Computed values

Formula	Space group	System	Functional	Result
ScZn4Al	F-43m, #216	-	LDA	DOS near EF (about ±0.2 eV) 0.471 states/eV per atom
HfZr3C4	Pm-3m	on the lattice of HfNb3C4	LDA	DOS near EF (about ±0.2 eV) 0.134 states/eV per atom
ZrSn2Ga	I4/mmm, #139	-	HSEsol	DOS near EF (about ±0.2 eV) 0.629 states/eV per atom; Fermi-surface average of vF 5.022 10⁵ m/s; elastic stiffness constant C11 106.1 GPa; elastic stiffness constant C12 110.0 GPa; elastic stiffness constant C13 70.85 GPa; elastic stiffness constant C33 122.3 GPa
Hf3TaN4	Pmm2, #25	+1.5% uniaxial strain along [100]	TASK	DOS near EF (about ±0.2 eV) 0.287 states/eV per atom
Ca2Ni3Au	R-3m, #166	-	r²SCAN	DOS near EF (about ±0.2 eV) 0.805 states/eV per atom
TaMo5	Cmmm	at 10 GPa	HSEsol	DOS near EF (about ±0.2 eV) 0.410 states/eV per atom
AgCuIn2	I4/mmm, #139	-	r²SCAN	DOS near EF (about ±0.2 eV) 0.321 states/eV per atom; Fermi-surface average of vF 11.29 10⁵ m/s; direction-averaged Drude plasma frequency 8.946 eV; free-carrier plasma energy in the ab plane 9.046 eV; Drude plasma frequency for light polarized along c 8.743 eV; mean ρ0 × λ over crystal directions 8.537 10⁻¹⁶ Ω m²
Ta2W2CN3	Pm, #6	-	LAK	DOS near EF (about ±0.2 eV) 0.240 states/eV per atom